Pb2AuI7 in P-1 was studied in DFT (PBEsol) (remark: doubtful), where its hole eff. mass (directional harmonic avg.) equals 0.914 m₀.

Within DFT (PBEsol), KCrSeTe in R3m is found to have a hole eff. mass (directional harmonic avg.) of 0.281 m₀, a GH of 24.62 GPa, an E_Hill of 61.88 GPa, an elastic stiffness constant C11 of 84.65 GPa, an elastic stiffness constant C12 of 22.90 GPa and an elastic stiffness constant C13 of 25.09 GPa.

Within r2SCAN meta-GGA, Ba₂SiSe₅ in Cm is found to have a hole eff. mass (directional harmonic avg.) of 0.830 m₀.

RbNaCdTe₂ in Cccm was studied in mTASK, where its hole eff. mass (directional harmonic avg.) equals 0.613 m₀.